DFT results

hydroxylated monoclinic HfO2(-111), with 2.3 terminal OH and 2.3 bridging OH per nm², Hf atom (in C2H6HfN; bonded to N, and to 4 O of the surface) of the adsorbed product of the step O-H* + (O)2Hf(NMe2)2* → (O)3Hf(NMe2)* + HNMe2 (earlier: Hf(NMe2)4 binds at O-H and loses NMe2 as HNMe2, then the grafted group loses NMe2 as HNMe2 to another O-H), coverage 0.76 per nm²
functional: r2SCAN on r2SCAN+rVV10 geometries
remark: the product may have lower forms
net Bader charge of the hafnium atom in the ground state: 2.44 e
Q_Bader of Hf (final state, incl. core-hole charge): 2.54 e
extra electrons in the adsorbate's Bader volumes with the core hole relative to the ground state (overestimate of charge transfer): 0.59